With HSE, we obtain for a vanadium substitutional on Hf in monoclinic HfO2 (charge +2, spin 1/2, about C1 symmetry, nucleus: O with 3 Hf at 2.14 to 2.20 Å and 1 O at 2.44 Å, with the most spin) (remark: a lower, rearranged state exists) a smallest-magnitude principal value of the ¹⁷O hyperfine tensor of 67.3 MHz, a ¹⁷O principal hyperfine coupling constant (middle by magnitude) of 68.1 MHz, a largest-magnitude principal value of the ¹⁷O hyperfine tensor of -284 MHz and a core spin-polarisation contribution to A_iso(¹⁷O) of 100 MHz.